First-principles data

tetragonal Ti<sub>3</sub>Ru<sub>2</sub>Cu(110) surface (P4/mmm) (8.6-Å-thick slab) was studied in PBEsol, where its density of states within about 0.2 eV of the Fermi level equals 0.958 states/eV per atom. Within r2SCAN+rVV10, a sheet of Ti2ZrMoTe8 (P2/m) (2 layers) (remark: not the ground state) is found to have a density of states within about 0.2 eV of the Fermi level of 0.325 states/eV per atom and a largest spin moment on one atom of 1.876 μB. Within LDA, tetragonal NiZnAs(001) surface (P4/nmm) (11.0-Å-thick slab) is found to have a density of states within about 0.2 eV of the Fermi level of 0.592 states/eV per atom. Within HSE06, orthorhombic ScAgGa(100) surface (Immm) (6.7-Å-thick slab) is found to have a density of states within about 0.2 eV of the Fermi level of 0.699 states/eV per atom. Within r2SCAN+SOC, Mg3Y3IrZn2 (P-62m) is found to have a density of states within about 0.2 eV of the Fermi level of 1.013 states/eV per atom. The (110) surface of Y2RuNi (Fm-3m) (7.1 Å film) was studied in HSEsol (remark: doubtful), where its density of states within about 0.2 eV of the Fermi level equals 0.469 states/eV per atom. Within vdW-DF3-opt1, hexagonal LaPd<sub>2</sub>Ga(10-10) surface (P6<sub>3</sub>/mmc) (11.4-Å-thick slab) is found to have a density of states within about 0.2 eV of the Fermi level of 0.588 states/eV per atom. hexagonal TbGa<sub>2</sub> (P6/mmm) was studied in optPBE-vdW, where its density of states within about 0.2 eV of the Fermi level equals 2.118 states/eV per atom, its mean Fermi velocity equals 1.331 10⁵ m/s, its spin polarisation near the Fermi level equals -78.77 % and its largest spin moment on one atom equals 5.712 μB. Within HSE06, hexagonal Mg<sub>3</sub>Y<sub>3</sub>CuSi<sub>2</sub>(10-10) surface (P-62m) (18.5-Å-thick slab) is found to have a density of states within about 0.2 eV of the Fermi level of 0.321 states/eV per atom. Within HSE06, MnP-type PdSi(110) surface (Pnma) (4.4-Å-thick slab) (remark: doubtful) is found to have a density of states within about 0.2 eV of the Fermi level of 0.288 states/eV per atom. orthorhombic ScAu<sub>3</sub>(100) surface (Pmmn) (7.2-Å-thick slab) was studied in LDA, where its density of states within about 0.2 eV of the Fermi level equals 0.387 states/eV per atom. A (110) film of Pt3Ag7 (about 9 Å thick ({111} on the underlying cubic axes), with Hg for the outermost Ag) was studied in LDA (remark: doubtful), where its density of states within about 0.2 eV of the Fermi level equals 0.511 states/eV per atom. An ultrathin sheet of Nb3ReSe8 (Cm) (2 layers) was studied in rVV10, where its density of states within about 0.2 eV of the Fermi level equals 0.474 states/eV per atom, its spin polarisation near the Fermi level equals -0.01 % and its largest spin moment on one atom equals 0.377 μB. monoclinic Zr<sub>4</sub>C<sub>2</sub>O (C2/m) was studied in mBEEF, where its density of states within about 0.2 eV of the Fermi level equals 0.340 states/eV per atom. Within r2SCAN+D3(BJ), monoclinic Sc<sub>6</sub>Se<sub>2</sub>S<sub>3</sub>(010) surface (C2/m) (5.5-Å-thick slab) is found to have a density of states within about 0.2 eV of the Fermi level of 0.861 states/eV per atom. tetragonal HfZrNb<sub>2</sub>Si<sub>2</sub>(100) surface (I4mm) (7.6-Å-thick slab) was studied in r2SCAN, where its density of states within about 0.2 eV of the Fermi level equals 1.072 states/eV per atom. tetragonal Ta<sub>2</sub>Ni<sub>3</sub>(100) surface (P4/nmm) (4.7-Å-thick slab) was studied in r2SCAN, where its density of states within about 0.2 eV of the Fermi level equals 1.129 states/eV per atom. tetragonal NbRh<sub>2</sub>Zn(100) surface (I4/mmm) (8.1-Å-thick slab) was studied in HSE06, where its density of states within about 0.2 eV of the Fermi level equals 0.533 states/eV per atom. cubic TiMnFePt (F-43m) was studied in AM05, where its density of states within about 0.2 eV of the Fermi level equals 0.471 states/eV per atom, its mean Fermi velocity equals 3.012 10⁵ m/s, its spin polarisation near the Fermi level equals 41.80 % and its largest spin moment on one atom equals 3.167 μB. ZrTiN (C2/m) was studied in r2SCAN-L, where its density of states within about 0.2 eV of the Fermi level equals 0.820 states/eV per atom. Within PBEsol+SOC, tetragonal WCo<sub>2</sub>Ni(100) surface (I-4m2) (3.5-Å-thick slab) is found to have a density of states within about 0.2 eV of the Fermi level of 1.757 states/eV per atom, a largest spin moment on one atom of 1.570 μB and a largest orbital moment on one atom, in size of 0.109 μB. Within r2SCAN, FeNiB2 (P21/m) is found to have a density of states within about 0.2 eV of the Fermi level of 0.390 states/eV per atom. Within PBEsol, tetragonal Zr<sub>2</sub>FePd (P4/mmm) is found to have a density of states within about 0.2 eV of the Fermi level of 0.872 states/eV per atom, a mean Fermi velocity of 4.162 10⁵ m/s, a spin polarisation near the Fermi level of 9.87 % and a largest spin moment on one atom of 1.144 μB. A thin film exposing the (110) face of SrLa<sub>4</sub>Ag<sub>5</sub> (approx. thickness 8 Å, Cd instead of the outermost Ag) was studied in HSE06, where its density of states within about 0.2 eV of the Fermi level equals 0.970 states/eV per atom.